DFT results

At the DFT (r2SCAN) level, Mn4Fe8GeSi3 (R-3m) shows a states at the Fermi level of 0.54 per eV per atom.